DFT results

formula	space group	theory	remark	result
Sc3MgIn4	I4/mmm	DFT (r2SCAN)	-	W_adh with Al(001) (DFT, r²SCAN) 2.15 J/m^2; wetting ratio with the aluminum (001) surface calculated using the r²SCAN meta-GGA 1.001
P4/nmm BiOCl(001) on I4/mmm Ca2ZnN2(001)	-	r2SCAN+rVV10	-	work of separation W_sep 0.604 J/m^2; minimum distance across the interface d_min 2.94 angstrom; dipole-induced potential shift at the interface 2.30 eV
bilayer of TaFe₂Te₂	-	r2SCAN+rVV10	-	normal stiffness per unit area 54.0 GPa/nm; spacing between the closest atomic planes of the two layers 3.40 angstrom
F-43m AlAs(100) on P42/mnm MgF2(100)	-	r2SCAN+rVV10 with HSE06 band edges	-	valence band offset (AlAs relative to MgF₂) 6.18 eV; conduction band offset (AlAs relative to MgF₂) -1.47 eV
film of P-4m2 InGaP₂(100) [zincblende (110)] on Pnma MoO₃(100)	-	r2SCAN+rVV10 with HSE06 band edges	-	valence band offset (InGaP₂ relative to MoO₃) 2.77 eV; conduction band offset (InGaP₂ relative to MoO₃) 1.34 eV
P4/nmm NdOCl(001)/P-6m2 InSe(0001)	-	r2SCAN+rVV10	-	work of separation W_sep 0.190 J/m^2; minimum distance across the interface d_min 3.48 angstrom; dipole-induced potential shift at the interface 0.0226 eV
1L-Mo₀.₂₅W₀.₇₅S₂/1L-PtSeTe	-	r2SCAN+rVV10	-	binding energy per unit area 15.9 meV/Å²; interlayer distance 3.62 angstrom; interface dipole (ID) 0.0876 eV
1L-BiOI/1L-PbI₂	-	r2SCAN+rVV10 with HSE06 band edges	this method failed a lab check: barrier for holes	valence band offset (PbI₂ relative to BiOI) -0.0179 eV
Fm-3m Na2Se(110) on I-42d CuGaS2(101)	-	r2SCAN+rVV10	-	work of separation W_sep 0.688 J/m^2; minimum distance across the interface d_min 2.34 angstrom; dipole-induced potential shift at the interface -1.45 eV
a-HfO₂–Rh₃Sn interface	-	r2SCAN with HSE06 band edges	a learned potential made the glass; doubtful	barrier height ΦBp 3.41 eV
NiSi₂ contact to InAlAs₂(110)	-	DFT (r2SCAN)	-	interfacial energy 1.02 J/m^2
In2Se3-oct on MoSe2	-	r2SCAN+rVV10 with HSE06 band edges	this method failed a lab check: barrier for holes	valence band offset (MoSe₂ relative to In₂Se₃-oct) 1.11 eV
Pmc21 ScAlN2(100) [wurtzite (11-20)] on P21 HfZrO4(102) [ferroelectric hafnia (210)], fit 3	-	r2SCAN+rVV10 with HSE06 band edges	-	valence band offset (ScAlN₂ relative to HfZrO₄) 1.38 eV; conduction band offset (ScAlN₂ relative to HfZrO₄) -0.127 eV
bilayer of CrPS₄	-	r2SCAN+rVV10	this method failed a lab check: work of separation	ideal work of separation 0.257 J/m^2
Pm-3m ScAl₃(100) on P6₃/mmc GaS(0001)	-	r2SCAN+rVV10 with HSE06 band edges	this method failed a lab check: a barrier's change between two metals on one substrate	barrier height ΦBn 0.320 eV; barrier height ΦBp 1.96 eV
P63/mmc Ti(0001) on Fm-3m SrO(100)	-	r2SCAN+rVV10 with HSE06 band edges	this method failed a lab check: a barrier's change between two metals on one substrate	barrier height ΦBn 0.330 eV; barrier height ΦBp 4.44 eV
Fm-3m Cu(100)/Fm-3m Rh(100)	-	r2SCAN+rVV10	-	work of separation W_sep 3.95 J/m^2; minimum distance across the interface d_min 2.38 angstrom; interfacial contact potential -0.624 eV
P-62m Pt₂Ge(10-11)/Fm-3m NiSi₂(111)	-	r2SCAN+rVV10	-	work of separation W_sep 3.02 J/m^2; minimum distance across the interface d_min 2.32 angstrom; interfacial contact potential 0.460 eV
P4/mmm FePt(001) on F-43m GaAs(110)	-	r2SCAN+rVV10 with HSE06 band edges	this method failed a lab check: a barrier's change between two metals on one substrate	barrier height ΦBn 0.671 eV; barrier height ΦBp 0.635 eV
F-43m CuI(110)/C2/m Ga₂O₃(100), lattice match 2	-	r2SCAN+rVV10	-	work of separation W_sep 0.145 J/m^2; minimum distance across the interface d_min 2.03 angstrom; dipole-induced potential shift at the interface 0.716 eV
1L-PdSe₂/1L-SnS	-	r2SCAN+rVV10	-	binding energy per unit area 18.7 meV/Å²; interlayer distance 3.15 angstrom; interface dipole (ID) 0.192 eV
I4₁/amd Sn(100)/F-43m AlSb(110)	-	r2SCAN+rVV10	-	minimum distance across the interface d_min 2.74 angstrom; dipole-induced potential shift at the interface -0.662 eV
Fm-3m Co(110)/Pm-3m FeCo(110)	-	r2SCAN+rVV10	-	work of separation W_sep 4.44 J/m^2; minimum distance across the interface d_min 2.32 angstrom; interfacial contact potential -0.381 eV
film of Pmn2₁ Cu₂MgSiS₄(010) on I-42d CuPN₂(110)	-	r2SCAN+rVV10 with HSE06 band edges	-	valence band offset (Cu₂MgSiS₄ relative to CuPN₂) 0.435 eV; conduction band offset (Cu₂MgSiS₄ relative to CuPN₂) 0.254 eV